First-principles data

Task: estimate the DFT-r2SCAN result for P21/c ZrO₂ co-doped with 3.12% Al and 3.12% Ga on the cation sublattice, charge-compensated by vacancies on 1.56% of O sites (stress-free, Zr₃₀AlGaO₆₃ SQS supercell, one configuration) (remark: not checked against measurements).
Answer: direction-averaged optical permittivity 4.75

Task: estimate the RPBE//rev-vdW-DF2 result for cyclo[C(CCH₃)CCCHCH]* → cyclo[C(CCH₂)CCCHCH]* + H* on Ni/Si-terminated NiSi(111).
Answer: forward activation barrier from the adsorbed reactant 1.06 eV

Task: estimate the ωB97M-V//ωB97X-D3(BJ) result for the TiF₃ + F⁻ channel of DEA to gaseous TiF₄ (remark: not checked against measurements).
Answer: minimum energy thermochemically required for the reaction at 0 K 2.24 eV

Task: estimate the DFT-HSE06 result for a complex of substitutional tungsten on the indium site and an interstitial fluorine atom in InGaZnO₄ (No. 10) (cation-ordered cell, minimum-energy defect configuration for every charge state) (remark: the supercell may bias an open shell's anisotropy; not checked against measurements).
Answer: lowest principal value of the elastic dipole tensor for q = +1, EF = E_VBM (positive = expansive) 3.8 eV, middle of the three eigenvalues of the elastic dipole P, charge state q = +1, Fermi level pinned at the VBM, P > 0 for expansion 4.4 eV and largest principal value of the elastic dipole tensor in charge state +1 with the Fermi level at the VBM (positive for lattice expansion) 14.5 eV

Task: estimate the ωB97M-V/SMD//B3LYP-D4 result for the aqueous cleavage of the Si-N bond of Si(OSi(OH)3)(OH)2-NHSiH3 (a cluster model of nitride with silica on it) by HF2⁻ (associative pathway, 3 additional explicit waters, etchant concentration 1 mol/L) (remark: this method missed its lab check).
Answer: free energy of the product complex with respect to the isolated reactants at 25 °C -40.7 kJ mol⁻¹

Task: estimate the r2SCAN on r2SCAN+rVV10 geometries result for Hf-for-Al substitution at the (112̄0) 180° domain wall of wurtzite-structure AlN (a-plane (armchair) inversion domain boundary, q = +1, one defect in every 107 Å² of boundary, no bowing during motion) (remark: not checked against measurements).
Answer: pristine-wall migration barrier for the same area of wall 2.048 eV

Q: What does ωB97M(2)//PBE0-D3(BJ) give for the gas-phase reaction W(iPr)Cl5 → WCl5 + iPr (remark: spin-orbit coupling is treated only roughly)?
A: The ΔH_diss(298 K) of the bond is 94.5 kJ mol⁻¹.

Q: What does HSE06 ΔSCF on r2SCAN geometries give for an O atom (of a hydroxyl; neighbours Ga at 2.02 Å (which has 5 O), Ga at 2.02 Å (5 O), Zn at 2.29 Å (5 O); H at 0.971 Å; 0.97 Å from the defect) at interstitial H (charge -1; as a hydroxyl; nearest metals Ga at 2.5 Å, Ga at 2.6 Å, Zn at 2.7 Å, Zn at 2.7 Å and Zn at 3.0 Å) in non-crystalline In–Ga–Zn oxide with [In]:[Ga]:[Zn] = 2:1:2 (remark: a learned potential made the glass; it may ionize in a larger cell; metals trap two of the electrons, and in HSE06 such forms are almost never as stable as charge +1; includes a lasting rearrangement of the glass; without the cell's charged background, about 0.2 eV higher per unit of positive charge)?
A: The core-electron binding energy shift ΔCEBE of O 1s from the O mean in the defect-free film is 1.37 eV.

Task: estimate the rev-vdW-DF2 result for acac adsorbed on Si-terminated IrSi(011) (axes b < a < c) (acac: acetylacetonate) (remark: this method missed its lab check).
Answer: formation energy referenced to gas-phase CH₄, H₂O and H₂ 3.46 eV

Task: estimate the rev-vdW-DF2//r2SCAN+rVV10 result for the reaction Mg(py)* + pyridine(g) → Mg(py)2* (py = pyridine) at a top Mg atom (originally bonded to 5 Cl) on MgCl₂(101̄4) (1.56 nm^2 surface supercell) (remark: not checked against measurements; a state may be metastable).
Answer: reaction energy of the ligand's uptake -0.23 eV

Task: estimate the r2SCAN-D4//ωB97X-D3(BJ) result for the gas-phase dissociative ionization e⁻ + ZrF4(AsH3) → ZrF3(AsH3) + F⁺ + 2 e⁻ (remark: not checked against measurements).
Answer: minimum energy thermochemically required for the reaction at 0 K 24.21 eV

Q: What does DFT-PBEsol give for the band of the Si-H stretch of SiH2 bonded to two Ge (the lower in wavenumber of 2 such; one mode per cell) at the reacting site before the step Cl* + H* → HCl(g) (with both atoms from the first of two neighbouring top atoms that aren't dimerised (SiH-Cl and SiH-H); each site atom also has an outer H) on otherwise H-covered Ge(001)-2×1, with its top layer of Si (supercell cross-section 2.6 nm²) (remark: not checked against measurements)?
A: The infrared intensity I⊥ (per cell, field perpendicular to the surface plane) is 4.2 km/mol.

Task: estimate the transition-state theory on rev-vdW-DF2//r2SCAN+rVV10 result for the reaction MoCl5 → MoCl4* + Cl* at a full inhibitor layer of 1-hexyne (bound by BuCCH → C6H9* + ½ H2; 5.4 per nm²), less one molecule per cell, on bare W(110) (1.48 nm² cell, gas at 10 Pa) (remark: not checked against measurements; an unconfirmed saddle; other bonds change too; the adsorbed precursor is ionized, so this holds only at about one per cell; the inhibitors move aside, over an unknown barrier; the product can fall back, so it assumes a further step that takes 1 s; the top may be a constrained point on the way into the layer; with estimated vibrations).
Answer: log10 of the net rate per site in s⁻¹ at 250 °C, ignoring competing reactions -5.9, log10 of the net rate per site in s⁻¹ at 400 °C, ignoring competing reactions -7.7 and log10 of the net rate per site in s⁻¹ at 550 °C, ignoring competing reactions -8.8

Task: estimate the transition-state theory on HSE06-D3(BJ)//r2SCAN+rVV10 result for the reaction MoCl5 → MoCl4* + Cl* at a full inhibitor layer of (dimethylamino)trimethylsilane (bound by SiMe3(NMe2) + H* → SiC3H9* + C2H7N; 2.5 per nm²), less one molecule per cell, on a-HfO₂ with an OH site density of 6.7 sites/nm² (1.19 nm² slab cell, gas phase at 10 Pa) (remark: not checked against measurements; its electronic state is in doubt; one patch of a glass that a learned potential made; the product can fall back, so it assumes a further step that takes 1 s; with estimated vibrations).
Answer: log10 of the net rate per site in s⁻¹ at 250 °C, ignoring competing reactions -11.7, log10 of the net rate per site in s⁻¹ at 400 °C, ignoring competing reactions -8.8 and log10 of the net rate per site in s⁻¹ at 550 °C, ignoring competing reactions -7.1

Q: What does RPBE//r2SCAN+rVV10 give for the reaction SiH4(g) → SiH3* + H* (dissociative adsorption; SiH3 goes to the Ga adatom and H to the N rest atom) at an adatom and the nearest rest atom (bare Ga and bare N) on clean GaN(000-1)-2×2 with Ga adatoms (1.05 nm² cell) (remark: r2SCAN+rVV10 missed its lab check on barriers; a lower path may exist)?
A: The barrier height referenced to the adsorbed state is 0.23 eV, the transition state energy with respect to the isolated reactants is 0.28 eV, the reverse activation energy is 2.89 eV and the overall activation energy, largest rise from any state to a later one is 0.28 eV.

Q: What does RPBE//rev-vdW-DF2 give for the reaction Ir(EtCp)* → Ir(cyclo[C(CHCH3)CHCHCHCH])* + H* on Ir(211) (remark: this method puts whole depositions too far uphill)?
A: The reaction energy at infinite separation of the adsorbed species is -0.71 eV.

Task: estimate the rev-vdW-DF2 result for Ta(HBr)(NH2)Br adsorbed on N-terminated ε-TaN(10-11).
Answer: maximum N-H bond length within the adsorbate 1.03 Å

Task: estimate the DFT-r2SCAN result for the 11 O atoms (those within 4 Å of the defect) at interstitial H (charge -1; as H on metal; nearest metals In at 1.9 Å, In at 2.2 Å, In at 2.5 Å, In at 2.6 Å and Zn at 3.2 Å) in non-crystalline In–Ga–Zn oxide with [In]:[Ga]:[Zn] = 4:1:1 (remark: not checked against measurements; a learned potential made the glass; usually not the lowest form at this charge; includes a lasting rearrangement of the glass; without the cell's charged background, about 0.2 eV higher per unit of positive charge).
Answer: mean initial-state chemical shift in O 1s binding energy with respect to the same sites in the defect-free host -0.01 eV

Q: What does r2SCAN+rVV10//rev-vdW-DF2 give for SiH₂Cl₂(a) → SiH₂Cl(a) + Cl(a) on the Mo(110) facet (remark: not checked against measurements)?
A: The reaction energy at infinite separation of the adsorbed species is -1.01 eV.

Task: estimate the r2SCAN+rVV10 result for a short-circuited NbN(111)/Al₀.₇₅Y₀.₂₅N(0001)/NbN(111) capacitor with a wurtzite film and Nb-terminated electrodes (interface with P oriented into the electrode, 8 cation planes in the film, ordered zigzag chains of minority cations, film's in-plane lattice imposed on NaCl-type NbN, abrupt monodomain model) (remark: not checked against measurements; the electrode is strained by up to 7.4%; an electrode reconstructed).
Answer: height of the first electrode layer above the film's outermost cations 2.54 Å, out-of-plane buckling of the electrode's atomic layer adjacent to the film 0.14 Å, areal charge density σ of the nearer electrode half from Bader analysis -1.15 e/nm², mean Bader charge q_Bader of the film's outermost N -2.28 e and maximum protrusion of film nitrogen beyond the film's outermost cations 0.03 Å

Task: estimate the DFT-r2SCAN result for interstitial Ti in monoclinic ZrO2 (P21/c) (in the lowest form on its migration path) (remark: not checked against measurements).
Answer: lowest principal value of the elastic dipole tensor for q = +2, EF = E_VBM (positive = expansive) -2.3 eV, middle of the three eigenvalues of the elastic dipole P, charge state q = +2, Fermi level pinned at the VBM, P > 0 for expansion 9.1 eV and largest principal value of the elastic dipole tensor in charge state +2 with the Fermi level at the VBM (positive for lattice expansion) 20.3 eV

Q: What does DFT-r2SCAN give for Na on Ta's site in amorphous Ru50Ta50 (mean over sites) (remark: not checked against measurements; a learned potential made the glass; some hops differ from the host atom's; only 1 site gave a value; sites were chosen for an easy hop of the host's atom)?
A: The attractive interaction energy with a neighbouring Ta vacancy (negative if repulsive) is 0.21 eV.

Task: estimate the r2SCAN+rVV10//rev-vdW-DF2 result for Mo((CH3)3CN)2(N(CH3)2)2 adsorbed on Mo/N-terminated β-Mo2N(001) (remark: the same calculation in rev-vdW-DF2 missed its lab check).
Answer: adsorption energy E_ads (negative = bound) -6.24 eV and energy of formation from Mo(s), CH₄(g), NH₃(g) and H₂(g) 5.76 eV

Task: estimate the PBEsol ΔSCF on r2SCAN+rVV10 geometries result for a C atom (bonded to 3 H and C; one of 2 alike) of gaseous hexane (isolated gas-phase molecule).
Answer: C 1s photoelectron peak position on a vacuum-referenced binding-energy scale calibrated with one experimental line 290.46 eV and ΔEB(C 1s) relative to C bound to 4 H in CH₄(g) -0.38 eV

Q: What does r2SCAN on rescaled PBEsol geometries give for an unsupported 1.87-nm-thick nanosheet with (111) faces, made of CoAl (No. 221) (23 atomic planes, both outermost planes Al, [101̄] transport at 300 K) (remark: not checked against measurements)?
A: The ballistic Landauer conductance per unit width at μ − EF = -0.2 eV is 12.0 G₀/nm, the ballistic Landauer conductance per unit width at μ − EF = -0.1 eV is 12.4 G₀/nm, the ballistic Landauer conductance per unit width at μ − EF = +0.1 eV is 10.2 G₀/nm and the ballistic Landauer conductance per unit width at μ − EF = +0.2 eV is 9.70 G₀/nm.

Q: What does DFT-r2SCAN give for hexagonal SiC (4H, P6₃mc) containing 7.6×10²⁰ Te atoms/cm³ in place of 1.56% of the Si atoms (r2SCAN cell dimensions of the dopant-free crystal, periodic neutral dopants, h site 4-fold coordinated by C, local point group 3m, spin-orbit effects excluded) (remark: not checked against measurements; another form is close in energy, and other methods may prefer it)?
A: The ratio of doped to pristine conduction band velocity where EF would lie with one electron per dopant, corrected for the array's zone folding is 0.96, the spectral weight of the unfolded conduction band at the hypothetical EF for n = N_dopant is 77 %, the Te-derived fraction of the conduction band (CB) at the nominal Fermi level for one electron per impurity is 5.4 % and the replaced-atom character of the undoped conduction band at the energy corresponding to a filling of one electron per dopant is 1.2 %.

Task: estimate the transition-state theory on HSE06-D3(BJ)//r2SCAN+rVV10 result for the etch step (*Si)GeCl3 + *Si-Cl → *Si-*Si + GeCl4(g), where the two that stay were already bonded before the step (GeCl4 leaving, with a neighbour's Cl; once the site has reacted with 2 Cl2) on Si₀.₅Ge₀.₅(100)(2×1) with one Cl per dimer atom (Ge site, starting bonds (Å): Cl 2.17, Cl 2.17, Cl 2.17, Si 2.52, cell 1.22 nm²) (remark: r2SCAN+rVV10 missed its lab check on barriers; a lower path may exist; includes the strain of a crowded layer; one random arrangement of the alloy).
Answer: log10 of the rate constant of the barrier-crossing step at 25 °C, with k in s⁻¹ 3.7, log10 of the rate constant of the barrier-crossing step at 250 °C, with k in s⁻¹ 8.5 and log10 of the rate constant of the barrier-crossing step at 600 °C, with k in s⁻¹ 11.0

Q: What does a collision-limit estimate on r2SCAN-D4//PBE0-D3(BJ) give for the gas-phase reaction SiCl3(OiPr) → SiCl2(OiPr) + Cl (remark: not checked against measurements)?
A: The log10 of an upper bound on the high-pressure rate constant in s⁻¹ at 200 °C is -32.7, the log10 of an upper bound on the high-pressure rate constant in s⁻¹ at 300 °C is -23.9 and the log10 of an upper bound on the high-pressure rate constant in s⁻¹ at 400 °C is -17.8.

Q: What does scalar-relativistic LDA give for an isolated pair of neutral Cl and Sr atoms (lowest electronic state found, head-on collision, by centre-of-mass energy) (remark: not checked against measurements)?
A: The r_min at 1 eV is 1.833 Å, the r_min at 3 eV is 1.763 Å, the r_min at 10 eV is 1.601 Å, the r_min at 30 eV is 1.362 Å, the r_min at 100 eV is 1.056 Å and the r_min at 300 eV is 0.790 Å.

Task: estimate the PBEsol + non-self-consistent spin-orbit coupling result for an unsupported 4.98-nm-thick nanosheet with (111) faces, made of Pt (No. 225) (22 atomic layers thick, [101̄] transport direction, T = 300 K) (remark: not checked against measurements).
Answer: ballistic Landauer conductance per unit width at μ − EF = -0.2 eV 107 G₀/nm, ballistic Landauer conductance per unit width at μ − EF = -0.1 eV 109 G₀/nm, ballistic Landauer conductance per unit width at μ − EF = +0.1 eV 86.7 G₀/nm and ballistic Landauer conductance per unit width at μ − EF = +0.2 eV 78.1 G₀/nm

Q: What does CCSD(T)//PBE0-D3(BJ) give for the gas-phase reaction Si(nBu)(OMe)3 → SiH(OMe)3 + C4H8 (C4H8: 1-butene) (remark: not checked against measurements)?
A: The enthalpy of reaction at 298 K is 124.6 kJ mol⁻¹.

Task: estimate the DFT-r2SCAN result for an O atom (bonded to 2 Ga and 1 Zn; 3.36 Å from the defect) at an O vacancy holding one H (charge -1; as H on metal; the missing O was bonded to 3 Ga; nearest metals Ga at 1.8 Å, Ga at 2.0 Å, Ga at 2.3 Å, In at 2.8 Å and Ga at 2.9 Å) in non-crystalline In–Ga–Zn oxide with [In]:[Ga]:[Zn] = 1:4:1 (remark: not checked against measurements; a learned potential made the glass; metals trap two of the electrons, and in HSE06 such forms are almost never as stable as charge +1; includes a lasting rearrangement of the glass; without the cell's charged background, about 0.2 eV higher per unit of positive charge; with the core hole its sign may differ).
Answer: O 1s binding energy shift in the initial-state approximation, relative to the O mean in the pristine film -0.57 eV and O 1s binding energy shift without final-state effects, relative to the same atom in the absence of the defect -0.53 eV